Simulation summary

tetragonal HfTiCoIn intermetallic (space group P4mm), -2% uniaxial strain along [110]; r²SCAN; net spin moment 0.4 Bohr magnetons per atom
monoclinic titanium chromium sulfide TiCr₂S₆ (space group C2/m), +1.5% uniaxial strain along [010]; TASK; net spin moment 0.5 Bohr magnetons per atom
orthorhombic nickel iron oxide NiFe₃O₆ (space group Cmmm); AM05; net spin moment 0.4 Bohr magnetons per atom
tetragonal Mn₅Mo₂ intermetallic (space group I4/mmm); GGA-PBEsol (remark: doubtful); net spin moment 0.7 Bohr magnetons per atom
UGa (space group Cmmm), started as Cmmm; r²SCAN (remark: doubtful); net spin moment 0.9 Bohr magnetons per atom
orthorhombic CoPd₃ intermetallic (space group Cmmm); HSE; net spin moment 0.8 Bohr magnetons per atom [measured: CoPd3 (phase not stated): saturation moment per atom = 0.85 μB (extrapolated to 0 K and infinite field, magnetic induction)]
UAl3 (space group Pm-3m), +0.75% uniaxial strain along [001]; GGA-PBEsol (remark: not the ground state); net spin moment 0.6 Bohr magnetons per atom
Ta2Fe3Ni (space group R-3m), spins parallel; r2SCAN+SOC; net spin moment 0.6 Bohr magnetons per atom
cubic neptunium nitride (space group Fm3̄m); WC; net spin moment 1.4 Bohr magnetons per atom [measured: saturation moment per atom = 0.7 μB (NaCl type)]
orthorhombic vanadium tungsten oxide VWO₄ (space group Pmc2₁); GGA-PBEsol; net spin moment 0.3 Bohr magnetons per atom
tetragonal FeIr₄AgGa₂ intermetallic (space group P4/mmm); SCAN+rVV10; net spin moment 0.5 Bohr magnetons per atom
γ-manganese sulfide, spins up-up-down-down; rev-vdW-DF2; net spin moment 0.0 Bohr magnetons per atom
trigonal Fe₃CoPdCu intermetallic (space group P3m1); r²SCAN; net spin moment 1.8 Bohr magnetons per atom
cubic iron cobalt gallium germanide Fe₈Co₄GaGe₃ (space group P4̄3m); AM05; net spin moment 1.2 Bohr magnetons per atom
trigonal Mo2 Se2 Te4 V1 (space group P3m1), +1% biaxial strain in the (0001) plane; vdW-DF2; net spin moment 0.1 Bohr magnetons per atom
trigonal palladium ruthenium germanide PdRu₇Ge₄ (space group P3̄m1); optPBE-vdW; net spin moment 0.1 Bohr magnetons per atom